{"compound": "oxygen", "space_group": "P42/mnm, tetragonal", "system": "at a pressure of 3 GPa", "method": "HSE06+D3", "remark": "doubtful: two programs disagree under rVV10", "V/N [Å³/atom]": 14.2}
{"compound": "LaRuIrB2", "space_group": "I-4m2, tetragonal", "method": "vdW-DF", "V/N [Å³/atom]": 16.5}